Computed values

Calculations on SrCaAuSb in F-43m with r2SCAN yield a bulk modulus B0 of 45 GPa.